Computed values

We ran ωB97M-V/SMD//B3LYP-D4 with no outer waters on [Zn(C10H8N2)(H2O)4]²⁺ in aqueous solution (octahedral, singlet, ligand bound by 2 ring N; ligand, in any protonation state: 2,2′-bipyridine) and found that its Wiberg bond order between zinc and the coordinated ring nitrogen is 0.14, its lowest Zn–H2O bond order (Wiberg) is 0.09 and its maximum Zn–OH₂ Wiberg bond index is 0.11.